Simulation summary

## ordered Cd0.25Hg0.75S (No. 215)
DFT-r2SCAN results
remark: doubtful: the gap is so narrow that the bands may be inverted
hole effective mass m_h* harmonically averaged over directions: 0.080 m₀

## AuSr2LiO4 (No. 123)
TASK results
hole effective mass m_h* harmonically averaged over directions: 1.343 m₀

## TiAl2O5 (No. 58)
DFT-r2SCAN results
remark: doubtful
hole effective mass m_h* harmonically averaged over directions: 4.086 m₀

## W2HfS5Te (Cm)
rev-vdW-DF2 results
remark: doubtful: the gap is so narrow that the bands may be inverted
hole effective mass m_h* harmonically averaged over directions: 1.843 m₀